DFT results

Calculations on CaGeIrO5 (C2/c, monoclinic) with a study of an altermagnet's splitting in HSE06 (with r²SCAN's k-mesh correction) yield a HSE06 mean altermagnetic band splitting of 0.050 eV.

With a test of r²SCAN+U's magnetic order (no splitting calculated), we obtain for Cr2OF5 (I-4m2) a HSE06 mean altermagnetic band splitting of 0.000 eV.

Calculations on chalcocyanite (CuSO4) with a study of an altermagnet's splitting in HSE06 (with r²SCAN's k-mesh correction) (remark: from a coarse k-mesh) yield a HSE06 mean altermagnetic band splitting of 0.021 eV.

Calculations on Rb2Mn3Te4 (Ibam, orthorhombic) with a test of r²SCAN's magnetic order (no splitting calculated) yield a HSE06 mean altermagnetic band splitting of 0.000 eV.

With a test of r²SCAN's magnetic order (no splitting calculated), we obtain for Cs2FeCuH6 (P-3m1, trigonal) a HSE06 mean altermagnetic band splitting of 0.000 eV.

With a test of r²SCAN+U+rVV10's magnetic order (no splitting calculated), we obtain for CsCrCl3 (C2/c, monoclinic) a HSE06 mean altermagnetic band splitting of 0.000 eV.

Calculations on FeO (P4_2/mmc, tetragonal) with a study of an altermagnet's splitting in HSE06 (with r²SCAN+U's k-mesh correction) (remark: from a coarse k-mesh) yield a HSE06 mean altermagnetic band splitting of 0.904 eV.

With a study of an altermagnet's splitting in HSE06 (with r²SCAN's k-mesh correction), we obtain for Li2RuTaO6 (Pc) a HSE06 mean altermagnetic band splitting of 0.032 eV.

Calculations on KTlRuF6 (I-4m2) with a test of r²SCAN's magnetic order (no splitting calculated) yield a HSE06 mean altermagnetic band splitting of 0.000 eV.

With a study of an altermagnet's splitting in HSE06 (with r²SCAN+rVV10's k-mesh correction), we obtain for NaCuFe2S4 (Cm) (remark: from a coarse k-mesh) a HSE06 mean altermagnetic band splitting of 0.099 eV.

With a test of r²SCAN+U's magnetic order (no splitting calculated), we obtain for VO2 (Pca2_1, orthorhombic) a HSE06 mean altermagnetic band splitting of 0.000 eV.

With a test of r²SCAN's magnetic order (no splitting calculated), we obtain for CuMnInTe3 (Cc, monoclinic) a HSE06 mean altermagnetic band splitting of 0.000 eV.

Calculations on Lu2Sc5Cr3N10 (C2, monoclinic) with a study of an altermagnet's splitting in HSE06 (with r²SCAN+rVV10's k-mesh correction) (remark: from a coarse k-mesh) yield a HSE06 mean altermagnetic band splitting of 0.055 eV.

With a test of r²SCAN+U's magnetic order (no splitting calculated), we obtain for LiMnGaF6 (P4_2nm, tetragonal) a HSE06 mean altermagnetic band splitting of 0.000 eV.

Calculations on K2LiCoF6 (Fm-3m) with a test of r²SCAN+U's magnetic order (no splitting calculated) yield a HSE06 mean altermagnetic band splitting of 0.000 eV.

Calculations on MnTc2O8 (C2/c, monoclinic) with a study of an altermagnet's splitting in HSE06 (with r²SCAN's k-mesh correction) (remark: from a coarse k-mesh) yield a HSE06 mean altermagnetic band splitting of 0.032 eV.

Calculations on ZnFeVO4 (Imma, orthorhombic) with a test of r²SCAN+U's magnetic order (no splitting calculated) yield a HSE06 mean altermagnetic band splitting of 0.000 eV.

With a test of r²SCAN+U's magnetic order (no splitting calculated), we obtain for ZnCoGe2O6 (C2/c, monoclinic) a HSE06 mean altermagnetic band splitting of 0.000 eV.

With a study of an altermagnet's splitting in HSE06 (with r²SCAN's k-mesh correction), we obtain for Sr2MnInO5 (Ima2, orthorhombic) (remark: from a coarse k-mesh) a HSE06 mean altermagnetic band splitting of 0.020 eV.

Calculations on Mn2OSe (P-4m2, tetragonal) with a study of an altermagnet's splitting in HSE06 (with r²SCAN's k-mesh correction) yield a HSE06 mean altermagnetic band splitting of 0.628 eV.

With a study of an altermagnet's splitting in HSE06 (with r²SCAN's k-mesh correction), we obtain for RbMn2AsTe (I4mm, tetragonal) a HSE06 mean altermagnetic band splitting of 0.331 eV.

With a study of an altermagnet's splitting in HSE06 (with r²SCAN's k-mesh correction), we obtain for CuNi2Sb2O6(OH)4 (P2_1/c, monoclinic) (remark: from a coarse k-mesh) a HSE06 mean altermagnetic band splitting of 0.035 eV.

With a study of an altermagnet's splitting in HSE06 (with r²SCAN+U's k-mesh correction), we obtain for LiFe2O3 (Cc) (remark: from a coarse k-mesh) a HSE06 mean altermagnetic band splitting of 0.030 eV.

Calculations on SrFeReN4 (P-42c, tetragonal) with a test of r²SCAN's magnetic order (no splitting calculated) yield a HSE06 mean altermagnetic band splitting of 0.000 eV.